Simulation summary

According to r²SCAN, an In atom (bonded to 5 O; 3.20 Å from the defect) at interstitial H (charge +1; as a hydroxyl; nearest metals Zn at 2.6 Å, In at 2.6 Å, In at 2.6 Å, Zn at 3.0 Å and Ga at 3.0 Å) in amorphous oxide with a metal composition of In:Ga:Zn = 2:1:1 (remark: not checked against measurements; a learned potential made the glass; without the cell's charged background, about 0.2 eV higher per unit of positive charge; with the core hole its sign may differ) has an initial-state In 1s binding-energy shift (relative to its element's mean in the defect-free film) of 0.43 eV and an initial-state In 1s binding-energy shift (relative to the same atom without the defect) of 0.14 eV.

According to r²SCAN, an In atom (with a share of the trapped electrons; neighbours O at 2.11, 2.16 and 2.21 Å; nearest metal Ga at 2.68 Å; 3.5 Å from the defect) at interstitial H (charge -1; as a hydroxyl; nearest metals Ga at 2.4 Å, In at 2.6 Å, Ga at 2.6 Å, In at 3.0 Å and Zn at 3.1 Å) in amorphous In-Ga-Zn oxide (In:Ga:Zn = 2:3:1) (remark: not checked against measurements; a learned potential made the glass; metals trap two of the electrons, and in HSE06 such forms are almost never as stable as charge +1; without the cell's charged background, about 0.2 eV higher per unit of positive charge; with the core hole its sign may differ) has an initial-state In 1s binding-energy shift (relative to its element's mean in the defect-free film) of 0.16 eV and an initial-state In 1s binding-energy shift (relative to the same atom without the defect) of -0.26 eV.

At the r²SCAN level, an In atom (bonded to 5 O; 3.77 Å from the defect) at an O vacancy holding two H (charge +2; as one H on metal and a hydroxyl; the missing O was bonded to 2 In, 1 Ga and 1 Zn; nearest metals In at 1.6 Å, Ga at 2.4 Å, In at 2.5 Å, Zn at 2.8 Å and In at 3.7 Å) in amorphous In-Ga-Zn oxide (In:Ga:Zn = 4:1:1) (remark: not checked against measurements; a learned potential made the glass; without the cell's charged background, about 0.2 eV higher per unit of positive charge; with the core hole its sign may differ) shows an initial-state In 1s binding-energy shift (relative to its element's mean in the defect-free film) of 0.09 eV and an initial-state In 1s binding-energy shift (relative to the same atom without the defect) of -0.19 eV.

At the r²SCAN level, an In atom (bonded to 5 O; to 6 O without the defect; 2.30 Å from the defect) at an O vacancy (charge +2; the missing O was bonded to 4 In; nearest metals In at 2.3 Å, In at 2.3 Å, In at 2.6 Å, In at 2.6 Å and In at 3.3 Å) in amorphous oxide with a metal composition of In:Ga:Zn = 4:2:3 (remark: not checked against measurements; a learned potential made the glass; without the cell's charged background, about 0.2 eV higher per unit of positive charge; with the core hole its sign may differ) shows an initial-state In 1s binding-energy shift (relative to its element's mean in the defect-free film) of -0.29 eV and an initial-state In 1s binding-energy shift (relative to the same atom without the defect) of 0.46 eV.

At the r²SCAN level, an In atom (bonded to 6 O; to 5 O without the defect; 3.46 Å from the defect) at interstitial H (charge -1; as a hydroxyl; nearest metals Zn at 2.4 Å, Zn at 2.5 Å, Zn at 2.5 Å, Ga at 2.7 Å and In at 2.8 Å) in amorphous oxide with a metal composition of In:Ga:Zn = 5:1:6 (remark: not checked against measurements; a learned potential made the glass; it may ionize in a larger cell; metals trap two of the electrons, and in HSE06 such forms are almost never as stable as charge +1; includes a lasting rearrangement of the glass; without the cell's charged background, about 0.2 eV higher per unit of positive charge; with the core hole its sign may differ) shows an initial-state In 1s binding-energy shift (relative to its element's mean in the defect-free film) of 0.36 eV and an initial-state In 1s binding-energy shift (relative to the same atom without the defect) of 0.26 eV.

At the r²SCAN level, an In atom (neighbours O at 2.05, 2.09, 2.16, 2.30, 2.36 and 2.42 Å; nearest metal Zn at 3.00 Å) in amorphous phase of InGaZnO4 (3 K/ps quench) (pristine, quenched model 3) (remark: not checked against measurements; a learned potential made the glass) shows an initial-state In 1s binding-energy shift (relative to its element's mean in the defect-free film) of -0.03 eV.

According to r²SCAN, an In atom (neighbours O at 2.05, 2.14, 2.16, 2.19, 2.22 and 2.24 Å; nearest metal Ga at 2.91 Å; 3.42 Å from the defect) at an O vacancy (charge +2; the missing O was bonded to 1 In and 2 Ga; nearest metals Ga at 1.8 Å, In at 2.3 Å, Ga at 2.7 Å, Ga at 2.8 Å and In at 3.2 Å) in non-crystalline In-Ga oxide of metal composition In:Ga = 1:1 (remark: not checked against measurements; a learned potential made the glass; includes a lasting rearrangement of the glass; without the cell's charged background, about 0.2 eV higher per unit of positive charge; with the core hole its sign may differ) has an initial-state In 1s binding-energy shift (relative to its element's mean in the defect-free film) of -0.68 eV and an initial-state In 1s binding-energy shift (relative to the same atom without the defect) of -0.44 eV.

At the r²SCAN level, an In atom (bonded to 6 O; to 5 O without the defect; 3.65 Å from the defect) at an O vacancy holding one H (charge -1; as H on metal; the missing O was bonded to 3 In; nearest metals In at 1.8 Å, In at 1.9 Å, In at 2.2 Å, In at 3.5 Å and In at 3.5 Å) in amorphous In2O3 (remark: not checked against measurements; a learned potential made the glass; it may ionize in a larger cell; metals trap two of the electrons, and in HSE06 such forms are almost never as stable as charge +1; without the cell's charged background, about 0.2 eV higher per unit of positive charge; with the core hole its sign may differ) shows an initial-state In 1s binding-energy shift (relative to its element's mean in the defect-free film) of -0.01 eV and an initial-state In 1s binding-energy shift (relative to the same atom without the defect) of -0.04 eV.

According to r²SCAN, an In atom (with a share of the trapped electrons; neighbours O at 2.13, 2.13, 2.22, 2.52 and 2.63 Å; nearest metal In at 3.15 Å; 1.77 Å from the defect) at an O vacancy (charge 0; the missing O was bonded to 3 In; nearest metals In at 1.8 Å, In at 1.8 Å, In at 2.1 Å, Ga at 3.6 Å and Zn at 3.7 Å) in amorphous oxide with a metal composition of In:Ga:Zn = 3:1:2 (remark: not checked against measurements; a learned potential made the glass; with the core hole its sign may differ) has an initial-state In 1s binding-energy shift (relative to its element's mean in the defect-free film) of 0.27 eV and an initial-state In 1s binding-energy shift (relative to the same atom without the defect) of 0.42 eV.

According to r²SCAN, an In atom (bonded to 6 O; 3.16 Å from the defect) at an O vacancy holding two H (charge 0; as two H on metals; the missing O was bonded to 3 In; nearest metals In at 2.0 Å, In at 2.2 Å, In at 2.5 Å, Zn at 2.6 Å and In at 3.6 Å) in amorphous oxide with a metal composition of In:Ga:Zn = 3:1:1 (remark: not checked against measurements; a learned potential made the glass; with the core hole its sign may differ) has an initial-state In 1s binding-energy shift (relative to its element's mean in the defect-free film) of -0.20 eV and an initial-state In 1s binding-energy shift (relative to the same atom without the defect) of 0.08 eV.

According to r²SCAN, an In atom (bonded to 5 O; to 6 O without the defect; 3.01 Å from the defect) at interstitial H (charge +1; as a hydroxyl; nearest metals Ga at 2.4 Å, Zn at 2.6 Å, Zn at 2.8 Å, Ga at 2.8 Å and In at 3.0 Å) in amorphous oxide with a metal composition of In:Ga:Zn = 1:1:2 (remark: not checked against measurements; a learned potential made the glass; without the cell's charged background, about 0.2 eV higher per unit of positive charge; with the core hole its sign may differ) has an initial-state In 1s binding-energy shift (relative to its element's mean in the defect-free film) of -0.06 eV and an initial-state In 1s binding-energy shift (relative to the same atom without the defect) of 0.25 eV.

At the r²SCAN level, an In atom (bonded to 6 O; 2.65 Å from the defect) at interstitial H (charge +1; as a hydroxyl; nearest metals Zn at 2.4 Å, In at 2.6 Å, In at 2.7 Å, Zn at 2.8 Å and Ga at 2.9 Å) in amorphous oxide with a metal composition of In:Ga:Zn = 2:2:1 (remark: not checked against measurements; a learned potential made the glass; without the cell's charged background, about 0.2 eV higher per unit of positive charge; with the core hole its sign may differ) shows an initial-state In 1s binding-energy shift (relative to its element's mean in the defect-free film) of -0.02 eV and an initial-state In 1s binding-energy shift (relative to the same atom without the defect) of -0.21 eV.